Simulation summary

rutile GeO2 (P42/mnm) with Hf on 4.17% of the Ge sites (1.5×10²¹ cm⁻³), periodic array of neutral dopants, at the undoped r2SCAN lattice, site symmetry mmm
functional: DFT (r2SCAN)
remark: not checked against measurements
interatomic distance from Hf averaged over its first nearest neighbors (1NN): 2.017 Å
shortest bond length around Hf: 2.016 Å
maximum nearest-neighbor (NN) distance d_max of Hf: 2.020 Å
displacement of the Hf atom from its ideal lattice site: 0.00 Å
mean nearest-neighbour distance at the substitution site in the pristine host: 1.888 Å